DFT results

formula & space group & theory & remark & calculated band gap [eV] \\
\hline
Li3FeV(P2O7)2 & P1 & HSE & - & 2.2 \\
cubic GdKCs$_2$At$_6$ & Fm-3m & HSE & - & 3.6 \\
monoclinic CoGeS & P2$_1$ & HSE & - & 1.0 \\
hexagonal InZnNd & P6$_3$/mmc & r²SCAN & 4f levels left out & 0.0 \\
rhombohedral Ga$_{11}$Cs$_8$Cl & R-3c & HSE & - & 1.3 \\
monoclinic NiCaH$_3$BP$_2$O$_{10}$ & C2/c & HSE & - & 6.3 \\
tetragonal Al$_2$Co$_5$SiB$_2$ & P4/mbm & r²SCAN & - & 0.0 \\
NbPdAu2 & P4/mmm & r²SCAN & - & 0.0 \\
tetragonal GaZnPdRh & P4mm & r²SCAN & - & 0.0 \\
monoclinic Fr$_3$GeS$_3$ & C2/m & HSE & - & 2.9 \\
trigonal KP$_3$O$_8$ & P-3 & HSE & - & 7.3 \\
monoclinic PbFe$_3$O$_{13}$P$_3$ & P2$_1$/m & HSE & - & 3.1 \\
cubic TcRb$_2$I$_6$ & Fm-3m & r²SCAN+rVV10 & - & 1.0 \\
triclinic C$_{30}$H$_{36}$N$_2$O$_2$ & P-1 & HSE & - & 3.3 \\
orthorhombic Zn$_5$PtTi$_6$ & Cmmm & r²SCAN & - & 0.0 \\
rhombohedral Sn$_2$Au$_4$MgCa & R-3m & HSE & - & 0.0 \\
monoclinic CrLiPO$_4$ & P2$_1$/m & HSE & - & 4.2 \\
monoclinic YLiI$_3$ & P2$_1$/m & HSE & - & 0.9 \\
Pb2Gd2O7 & Fd-3m & HSE & - & 2.3 \\
hexagonal Zr$_2$Sb & P-62m & r²SCAN & - & 0.0 \\
K2CoH5 & P4/mmm & HSE & - & 3.3 \\
orthorhombic C$_2$H$_8$I$_3$NSn & Pna2$_1$ & r²SCAN+rVV10 & - & 2.9 \\
LiEu2Fe2N3 & C2/c & HSE & - & 0.5 \\
monoclinic U$_2$CeTl$_2$S$_6$ & C2/m & HSE & - & 0.7 \\
rhombohedral ScGaB$_2$O$_6$ & R-3 & HSE & - & 6.5 \\
tetragonal AlGaCdSe$_4$ & I-4 & HSE & - & 2.7 \\
monoclinic NpAc$_2$Tl$_3$Se$_6$ & C2/m & r²SCAN+rVV10 & - & 1.7 \\
Cs2RaBr4 & I-42d & HSE & - & 5.3 \\
rhombohedral SnIn$_4$GeSe$_8$ & R3m & r²SCAN+rVV10 & - & 0.0 \\
orthorhombic NpK$_2$RbO$_5$ & Immm & HSE & - & 3.2 \\
hexagonal YBaGe$_4$N$_7$ & P6$_3$mc & r²SCAN & - & 2.0 \\
cubic CoNbGe & F-43m & r²SCAN & - & 1.3 \\